Computed values

With r2SCAN, we obtain for an O atom (bonded to 4 In; 2.99 Å from the defect) at an O vacancy holding two H (charge 0; as two H on metals; the missing O was bonded to 2 In and 1 Ga; nearest metals Ga at 1.8 Å, In at 2.3 Å, In at 2.4 Å, Ga at 3.2 Å and Ga at 3.4 Å) in reduced-density amorphous InGaZnO4 (ρ = 5.24 g cm⁻³) (remark: not checked against measurements; a learned potential made the glass; with the core hole its sign may differ) an initial-state O 1s core-level binding energy shift relative to the O average in the defect-free film of 0.17 eV and an O 1s binding energy shift in the initial-state approximation, relative to the same atom without the defect of 0.17 eV.